Computed values

When RhIr7 [No. 225] is calculated with r2SCAN, the mean atoms-in-molecules (AIM) charge on Rh is 0.17 e and the mean atoms-in-molecules (AIM) charge on Ir is -0.02 e.

We ran r2SCAN + SOC on ruthenium tetroxide [No. 15] and found that its VB spin splitting is 0.00 meV, its VB spin-splitting coefficient α is 0.00 eV Å, its spin-splitting energy ΔE (CB) is 0.00 meV and its k-linear conduction-band spin-splitting coefficient is 0.00 eV Å.